Relaxed structures from a DFT study of interstitial Li at the As core of the 30° Shockley partial in GaAs (F-43m)

They can include metastable forms and reference structures, such as a clean host or a free molecule. Learned potentials proposed many of the starting structures, and made any amorphous part.

The defect in the dipole's cell (As288Ga288Li, charge +1), relaxed in r2SCAN:
577
Lattice="21.4436 -19.6645 0.9696 20.3312 19.6645 -0.8532 0 0 16.0337" pbc="T T T"
As 12.502 9.425 -0.363
Ga 28.724 10.217 -0.286
As 17.201 6.135 -0.186
As 24.154 6.12 -0.153
Ga 19.524 6.943 -0.152
Ga 26.46 6.932 -0.206
As 19.491 9.395 -0.164
As 26.427 9.385 -0.209
Ga 14.839 10.226 -0.235
Ga 21.808 10.205 -0.158
As 14.859 12.683 -0.206
Ga 24.114 13.471 -0.151
Ga 17.277 3.686 -0.122
Ga 24.222 3.668 -0.099
As 21.805 12.66 -0.122
Ga 17.191 13.491 -0.132
As 24.132 15.928 -0.075
Ga 22.03 0.399 0.044
As 17.252 15.946 -0.046
Ga 19.581 16.778 -0.019
As 12.976 -0.456 0.134
Ga 15.227 0.412 0.05
Ga 26.861 -2.857 0.236
Ga 12.994 -2.921 0.289
As 31.643 -3.584 0.394
Ga 10.729 -6.314 0.471
Ga 31.624 -6.063 0.494
As 10.759 -3.897 0.475
As 8.391 -7.011 0.596
Ga 6.094 -2.914 0.715
Ga 34 -2.806 0.861
As 6.129 -0.433 0.852
Ga 3.888 0.44 0.966
As 41.222 -0.423 1.1
Ga 38.932 0.413 1.161
As 4.208 2.883 1.2
As 34.162 -0.365 1.279
Li 9.122 1.846 1.253
Ga 6.551 3.705 1.267
As 6.635 6.154 1.369
Ga 34.489 3.747 1.506
As 34.526 6.189 1.536
Ga 8.976 6.944 1.561
Ga 11.331 10.261 1.617
As 11.459 2.837 1.677
As 32.19 2.994 1.675
As 13.694 6.143 1.719
Ga 29.91 6.992 1.672
As 29.892 9.432 1.695
As 9.588 -0.656 1.774
Ga 13.807 3.696 1.792
Ga 27.682 3.676 1.85
As 27.623 6.132 1.79
Ga 16.03 6.953 1.804
As 16.005 9.407 1.784
As 22.962 9.387 1.842
Ga 18.332 10.215 1.838
Ga 25.272 10.195 1.804
As 25.26 12.648 1.836
As 18.439 2.857 1.908
As 25.384 2.854 1.909
Ga 20.753 3.671 1.918
As 20.683 6.123 1.861
Ga 22.997 6.934 1.852
As 18.341 12.67 1.875
Ga 20.66 13.486 1.893
As 23.221 -0.421 2.046
As 30.043 -0.408 1.954
Ga 25.522 0.402 2.008
As 20.707 15.942 1.978
Ga 23.021 16.77 1.959
As 16.283 -0.416 2.111
Ga 11.792 0.384 2.078
Ga 18.583 0.409 2.067
As 18.729 -16.788 2.209
Ga 21.037 -15.955 2.176
As 21.044 -3.685 2.189
Ga 16.415 -2.87 2.216
Ga 23.357 -2.871 2.191
As 21.103 -13.501 2.251
Ga 16.497 -12.669 2.312
Ga 23.419 -12.679 2.261
As 16.502 -10.219 2.335
As 23.448 -10.225 2.288
Ga 18.809 -9.405 2.291
Ga 25.771 -9.41 2.331
As 18.789 -6.953 2.274
As 25.767 -6.955 2.305
Ga 21.101 -6.137 2.256
As 14.12 -3.706 2.307
As 28.052 -3.677 2.283
Ga 30.373 -2.82 2.32
Ga 14.158 -6.162 2.353
Ga 28.092 -6.132 2.377
Ga 9.553 -3.068 2.424
Ga 32.17 0.654 2.377
As 30.449 -10.249 2.483
Ga 11.877 -9.446 2.467
As 11.863 -7 2.497
As 32.794 -6.93 2.534
Ga 7.231 -6.215 2.616
As 7.239 -3.764 2.672
Ga 35.137 -6.146 2.757
As 35.19 -3.69 2.843
Ga 7.407 0.348 2.807
Ga 37.546 -2.888 2.938
As 2.828 -0.427 2.977
Ga 0.542 0.421 3.037
As 37.789 -0.436 3.147
Ga 35.506 0.367 3.244
As 7.771 2.812 3.277
As 35.616 2.856 3.461
Ga 10.187 3.603 3.63
As 10.162 6.08 3.592
Ga 33.379 6.987 3.561
As 12.496 9.409 3.648
Ga 31.085 3.845 3.69
As 31.051 6.26 3.68
Ga 12.499 6.938 3.702
Ga 28.738 10.217 3.719
As 14.937 2.854 3.849
As 28.843 2.86 3.842
As 17.195 6.128 3.825
Ga 26.467 6.944 3.8
As 19.492 9.393 3.844
As 26.433 9.396 3.798
Ga 14.831 10.224 3.776
As 14.847 12.685 3.806
As 21.921 2.853 3.932
Ga 17.267 3.676 3.893
Ga 24.224 3.669 3.908
As 24.162 6.123 3.854
Ga 19.519 6.939 3.858
Ga 21.81 10.206 3.851
As 21.814 12.663 3.885
Ga 17.18 13.489 3.882
Ga 24.127 13.477 3.859
As 24.17 15.937 3.933
Ga 22.065 0.402 4.041
Ga 28.914 0.379 3.98
As 17.233 15.945 3.975
Ga 19.559 16.775 3.996
As 19.77 -0.418 4.062
As 26.628 -0.422 4.056
Ga 15.068 0.407 4.085
As 22.181 -16.782 4.173
Ga 17.576 -15.963 4.231
Ga 24.504 -15.945 4.184
As 17.58 -3.69 4.217
As 24.531 -3.692 4.219
Ga 19.882 -2.869 4.184
As 12.739 -0.436 4.206
As 17.638 -13.504 4.299
As 24.579 -13.493 4.268
Ga 19.946 -12.681 4.264
Ga 26.907 -12.676 4.332
As 19.964 -10.225 4.292
As 26.949 -10.218 4.35
Ga 22.279 -9.408 4.289
As 15.329 -6.964 4.341
As 22.265 -6.955 4.27
Ga 17.632 -6.143 4.279
Ga 24.585 -6.144 4.294
Ga 12.947 -2.889 4.3
Ga 26.849 -2.866 4.252
As 13.05 -10.241 4.439
Ga 15.349 -9.413 4.352
As 29.298 -6.929 4.407
As 31.66 -3.581 4.399
Ga 29.283 -9.399 4.459
Ga 10.674 -6.154 4.491
Ga 31.63 -6.062 4.5
As 10.645 -3.67 4.514
As 8.385 -6.997 4.606
Ga 6.157 -2.934 4.734
Ga 34.04 -2.843 4.854
As 6.383 -0.466 4.87
Ga 4.063 0.416 4.947
Ga 32.256 0.649 4.86
As 41.15 -0.424 5.13
Ga 38.862 0.416 5.203
As 4.239 2.872 5.202
As 34.38 -0.431 5.275
Ga 6.571 3.696 5.3
As 6.646 6.149 5.363
Ga 34.51 3.752 5.485
As 34.535 6.193 5.545
As 32.229 2.974 5.639
Ga 8.988 6.94 5.561
Ga 11.33 10.262 5.624
As 11.392 2.785 5.718
As 13.681 6.119 5.734
Ga 29.904 7.001 5.71
As 29.89 9.439 5.715
Ga 13.732 3.659 5.816
Ga 27.673 3.681 5.828
As 27.618 6.136 5.799
Ga 16.017 6.941 5.813
As 16 9.397 5.79
Ga 18.328 10.209 5.845
Ga 25.271 10.191 5.814
As 30.243 -0.351 5.948
As 18.444 2.857 5.915
As 25.377 2.854 5.918
Ga 20.756 3.671 5.925
As 20.685 6.123 5.868
Ga 22.998 6.932 5.857
As 22.962 9.385 5.85
As 25.257 12.642 5.851
As 18.343 12.664 5.879
Ga 20.662 13.484 5.897
Ga 18.6 0.408 6.039
Ga 25.484 0.401 6.046
As 20.713 15.941 5.976
Ga 23.026 16.776 5.956
As 16.307 -0.421 6.06
As 23.194 -0.424 6.074
As 18.714 -16.786 6.222
Ga 21.027 -15.953 6.188
As 21.041 -3.687 6.204
Ga 16.415 -2.874 6.209
Ga 23.352 -2.873 6.203
As 21.099 -13.498 6.261
Ga 16.502 -12.666 6.319
Ga 23.415 -12.672 6.272
As 16.503 -10.216 6.349
As 23.448 -10.218 6.297
Ga 18.81 -9.404 6.302
Ga 25.773 -9.402 6.342
As 18.787 -6.952 6.288
As 25.775 -6.946 6.313
Ga 14.163 -6.164 6.347
Ga 21.099 -6.139 6.269
As 14.122 -3.71 6.286
As 28.075 -3.658 6.288
Ga 30.401 -2.783 6.318
Ga 11.625 0.382 6.277
Ga 11.877 -9.45 6.443
As 11.867 -7.007 6.441
Ga 28.103 -6.117 6.383
As 30.451 -10.253 6.487
As 32.79 -6.929 6.545
Ga 7.228 -6.226 6.638
Ga 9.52 -3.014 6.632
As 7.226 -3.785 6.723
Ga 35.131 -6.144 6.777
As 35.175 -3.687 6.879
As 2.861 -0.42 6.923
Ga 37.525 -2.877 6.959
Ga 0.572 0.422 6.995
Ga 7.355 0.437 6.97
As 37.705 -0.417 7.203
As 9.517 -0.618 7.258
Ga 35.41 0.445 7.335
As 7.762 2.855 7.293
As 35.6 2.902 7.482
Ga 10.152 3.616 7.629
As 10.157 6.091 7.603
Ga 33.372 6.992 7.568
Ga 31.087 3.726 7.676
As 31.071 6.179 7.678
Ga 12.493 6.943 7.707
As 12.496 9.413 7.655
Ga 28.724 10.217 7.732
As 14.953 2.854 7.848
As 28.815 2.884 7.839
As 17.2 6.135 7.832
Ga 26.46 6.932 7.812
As 26.428 9.384 7.808
Ga 14.833 10.22 7.783
As 14.856 12.678 7.811
Ga 29.001 0.44 7.912
As 21.917 2.85 7.943
Ga 17.268 3.685 7.896
Ga 24.222 3.668 7.918
As 24.154 6.12 7.864
Ga 19.522 6.943 7.865
As 19.491 9.395 7.853
Ga 21.808 10.205 7.859
As 21.805 12.66 7.895
Ga 17.188 13.489 7.885
Ga 24.114 13.472 7.867
As 24.135 15.928 7.943
As 26.7 -0.41 8.032
As 17.25 15.944 7.971
Ga 19.579 16.777 7.999
As 19.726 -0.416 8.08
Ga 15.219 0.416 8.067
Ga 22.029 0.399 8.061
As 22.189 -16.783 8.172
Ga 17.577 -15.957 8.248
Ga 24.512 -15.95 8.186
As 17.563 -3.685 8.228
As 24.541 -3.684 8.225
Ga 19.868 -2.867 8.194
As 12.973 -0.457 8.159
As 17.637 -13.5 8.311
As 24.584 -13.497 8.267
Ga 19.946 -12.68 8.275
Ga 26.915 -12.688 8.335
As 19.967 -10.224 8.301
Ga 22.282 -9.406 8.299
As 22.271 -6.952 8.278
Ga 17.62 -6.14 8.29
Ga 24.591 -6.138 8.301
Ga 12.989 -2.92 8.305
Ga 26.861 -2.857 8.252
As 13.029 -10.222 8.448
As 26.951 -10.227 8.355
Ga 15.337 -9.412 8.361
As 15.313 -6.959 8.353
As 29.294 -6.933 8.416
As 31.643 -3.584 8.411
Ga 29.282 -9.404 8.464
Ga 10.73 -6.31 8.489
Ga 31.623 -6.064 8.51
As 10.759 -3.899 8.496
As 8.394 -7.013 8.616
Ga 6.096 -2.907 8.74
Ga 33.999 -2.806 8.878
As 6.135 -0.43 8.885
Ga 3.898 0.445 8.987
As 41.22 -0.424 9.119
Ga 38.93 0.413 9.178
As 4.216 2.887 9.22
As 34.162 -0.365 9.296
Ga 6.572 3.695 9.283
As 6.636 6.15 9.384
Ga 34.489 3.747 9.523
As 34.526 6.189 9.554
Ga 8.979 6.941 9.567
Ga 11.33 10.261 9.631
As 11.433 2.812 9.689
As 32.19 2.994 9.692
As 13.694 6.136 9.734
Ga 29.91 6.992 9.689
As 29.893 9.432 9.712
As 9.586 -0.623 9.783
Ga 13.75 3.682 9.808
As 27.624 6.132 9.807
Ga 16.025 6.951 9.82
As 16.004 9.405 9.8
Ga 25.273 10.197 9.821
As 18.439 2.857 9.923
As 25.384 2.854 9.926
Ga 20.752 3.671 9.934
Ga 27.682 3.676 9.867
As 20.684 6.123 9.877
Ga 22.997 6.935 9.869
As 22.963 9.388 9.859
Ga 18.331 10.215 9.854
As 25.263 12.65 9.852
As 18.341 12.67 9.891
Ga 20.66 13.486 9.91
As 30.043 -0.408 9.971
Ga 25.522 0.402 10.025
As 20.708 15.943 9.995
Ga 23.022 16.772 9.975
As 16.281 -0.415 10.127
As 23.221 -0.421 10.063
Ga 11.767 0.399 10.089
Ga 18.581 0.409 10.084
As 18.729 -16.788 10.226
Ga 21.037 -15.955 10.193
As 21.044 -3.685 10.206
Ga 16.412 -2.868 10.232
Ga 23.357 -2.871 10.208
As 21.104 -13.501 10.268
Ga 16.497 -12.669 10.329
Ga 23.42 -12.68 10.277
As 23.448 -10.225 10.305
Ga 18.809 -9.405 10.308
Ga 25.771 -9.411 10.347
As 18.789 -6.952 10.29
As 25.767 -6.956 10.322
Ga 21.101 -6.137 10.273
As 14.119 -3.704 10.324
As 28.052 -3.676 10.299
Ga 30.373 -2.819 10.336
As 16.501 -10.219 10.352
Ga 14.157 -6.16 10.37
Ga 28.091 -6.13 10.392
Ga 9.556 -3.013 10.425
Ga 32.17 0.654 10.394
As 30.449 -10.251 10.497
Ga 11.877 -9.445 10.484
As 11.863 -7 10.513
As 32.794 -6.93 10.55
Ga 7.233 -6.207 10.633
As 7.252 -3.76 10.687
Ga 35.136 -6.146 10.773
Ga 7.498 0.412 10.761
As 35.19 -3.69 10.86
Ga 37.545 -2.888 10.954
As 2.828 -0.426 10.993
Ga 0.543 0.422 11.054
As 37.789 -0.436 11.164
Ga 35.506 0.367 11.261
As 7.803 2.828 11.266
As 35.616 2.856 11.478
Ga 10.172 3.603 11.604
As 10.168 6.083 11.601
Ga 33.379 6.987 11.579
Ga 31.085 3.845 11.707
As 31.051 6.26 11.697
Ga 12.499 6.942 11.709
As 12.498 9.413 11.663
Ga 28.738 10.218 11.736
As 17.196 6.128 11.839
Ga 26.468 6.944 11.817
As 26.433 9.396 11.814
Ga 14.832 10.226 11.792
As 14.848 12.686 11.822
As 14.938 2.856 11.852
As 21.921 2.853 11.948
As 28.843 2.859 11.859
Ga 17.265 3.676 11.906
Ga 24.224 3.669 11.924
As 24.162 6.123 11.87
Ga 19.52 6.941 11.873
As 19.493 9.395 11.86
Ga 21.811 10.209 11.867
As 21.817 12.666 11.901
Ga 17.181 13.49 11.898
Ga 24.13 13.483 11.873
As 24.179 15.944 11.947
Ga 28.914 0.379 11.996
As 17.233 15.945 11.991
Ga 19.56 16.775 12.012
As 19.769 -0.418 12.078
As 26.628 -0.422 12.073
Ga 15.065 0.412 12.101
Ga 22.065 0.403 12.058
As 22.181 -16.782 12.191
Ga 17.576 -15.962 12.248
Ga 24.505 -15.947 12.197
As 17.579 -3.69 12.233
As 24.531 -3.692 12.235
Ga 19.881 -2.869 12.201
As 12.737 -0.434 12.21
As 17.638 -13.504 12.316
As 24.58 -13.494 12.285
Ga 19.946 -12.681 12.281
Ga 26.909 -12.678 12.344
As 19.964 -10.225 12.309
Ga 22.279 -9.408 12.305
As 22.265 -6.955 12.287
Ga 17.632 -6.142 12.296
Ga 24.585 -6.144 12.31
Ga 12.944 -2.885 12.316
Ga 26.849 -2.866 12.269
As 26.95 -10.219 12.366
Ga 15.349 -9.413 12.369
As 15.328 -6.963 12.358
As 29.297 -6.926 12.422
As 31.66 -3.581 12.415
As 13.05 -10.241 12.456
Ga 29.281 -9.395 12.469
Ga 10.672 -6.149 12.504
Ga 31.63 -6.061 12.515
As 10.642 -3.665 12.514
As 8.385 -6.997 12.621
Ga 6.166 -2.91 12.737
As 6.409 -0.439 12.827
Ga 34.04 -2.843 12.871
Ga 32.255 0.649 12.877
Ga 4.081 0.415 12.954
As 41.15 -0.424 13.146
Ga 38.862 0.416 13.22
As 4.239 2.872 13.219
Ga 6.573 3.692 13.232
As 34.379 -0.431 13.292
As 6.646 6.146 13.38
Ga 34.51 3.752 13.502
As 34.535 6.192 13.562
Ga 8.982 6.956 13.55
Ga 11.332 10.266 13.637
As 11.407 2.786 13.696
As 32.229 2.974 13.656
As 13.686 6.122 13.743
Ga 29.904 7.002 13.727
As 29.89 9.439 13.732
Ga 13.744 3.663 13.817
Ga 27.673 3.681 13.845
As 27.618 6.136 13.815
Ga 16.021 6.943 13.827
As 16.002 9.399 13.805
Ga 25.271 10.192 13.83
As 18.445 2.857 13.928
As 25.377 2.854 13.935
Ga 20.757 3.672 13.942
As 20.686 6.123 13.884
Ga 22.999 6.933 13.874
As 22.962 9.386 13.867
Ga 18.33 10.21 13.861
As 25.257 12.644 13.866
As 18.344 12.666 13.895
Ga 20.663 13.485 13.913
As 30.243 -0.351 13.965
As 20.715 15.942 13.992
Ga 23.029 16.777 13.967
As 16.308 -0.421 14.073
As 23.194 -0.423 14.09
Ga 18.601 0.408 14.056
Ga 25.484 0.401 14.063
As 18.714 -16.786 14.238
Ga 21.027 -15.952 14.204
As 21.041 -3.687 14.22
Ga 16.415 -2.874 14.226
Ga 23.352 -2.873 14.22
As 21.099 -13.498 14.278
Ga 16.502 -12.666 14.336
Ga 23.415 -12.672 14.286
As 23.448 -10.218 14.314
Ga 18.811 -9.404 14.319
As 18.788 -6.952 14.304
As 25.775 -6.946 14.33
Ga 21.099 -6.139 14.285
As 14.121 -3.709 14.302
As 28.075 -3.658 14.305
Ga 30.401 -2.783 14.335
Ga 11.635 0.385 14.281
As 16.503 -10.217 14.365
Ga 25.773 -9.403 14.358
Ga 14.162 -6.164 14.364
Ga 28.103 -6.118 14.399
As 30.45 -10.241 14.499
Ga 11.877 -9.448 14.46
As 11.866 -7.004 14.455
As 32.791 -6.926 14.561
Ga 7.227 -6.223 14.65
Ga 9.523 -3.028 14.635
As 7.223 -3.778 14.73
Ga 35.132 -6.143 14.793
As 35.175 -3.686 14.895
As 2.866 -0.419 14.93
Ga 7.343 0.426 14.948
Ga 37.526 -2.876 14.975
Ga 0.575 0.422 15.009
As 37.705 -0.417 15.22
As 9.518 -0.621 15.268
As 7.763 2.879 15.29
Ga 35.409 0.445 15.352
As 35.6 2.902 15.498
Ga 10.2 3.71 15.56
As 10.163 6.149 15.609
Ga 33.372 6.992 15.585
Ga 31.087 3.726 15.692
As 31.071 6.179 15.695
Ga 12.513 6.959 15.716
Ga 29.001 0.44 15.929
As 14.961 2.851 15.854
As 28.815 2.884 15.856
As 26.7 -0.41 16.049
As 21.917 2.85 15.96
As 19.727 -0.416 16.096
As 22.188 -16.782 16.188
Ga 24.51 -15.947 16.197
As 17.563 -3.686 16.244
As 24.542 -3.684 16.242
Ga 19.869 -2.867 16.21
Ga 17.577 -15.957 16.264
As 17.637 -13.5 16.328
As 24.583 -13.495 16.284
Ga 19.946 -12.68 16.292
Ga 26.913 -12.689 16.348
As 19.967 -10.224 16.318
Ga 22.282 -9.406 16.315
As 22.271 -6.952 16.295
Ga 17.62 -6.14 16.306
Ga 24.591 -6.138 16.318
As 26.95 -10.227 16.372
Ga 15.337 -9.413 16.378
As 15.313 -6.96 16.369
As 29.294 -6.932 16.434
As 13.029 -10.222 16.464
Ga 29.281 -9.403 16.481
